Formula, Symmetry, Theory, Volume [Å³ per atom]
HgGa2GeAs4, I-42m, r²SCAN+rVV10, 24
RbBa2Bi2O7, I4/mmm, r2SCAN meta-GGA, 17
ScHf5Si4, Amm2, r2SCAN meta-GGA, 18
PtInGe, F-43m, r2SCAN meta-GGA, 20